Computed values

With ωB97M-V/SMD//B3LYP-D4 with no outer waters, we obtain for aqueous [WO2(C9H6NO)(OH)2]⁻ (distorted octahedral, singlet, ligand bound by 1 phenolic O and 1 ring N; ligand, in any protonation state: 8-hydroxyquinolinate) an intrinsic atomic orbital charge on W of 2.03 e, an intrinsic atomic orbital charge on the 8-hydroxyquinolinate ligand of -0.49 e, a mean intrinsic atomic orbital charge per oxo ligand of -0.78 e, a mean intrinsic atomic orbital charge per hydroxide ligand of -0.49 e and an intrinsic atomic orbital charge on the most positive H of 0.396 e.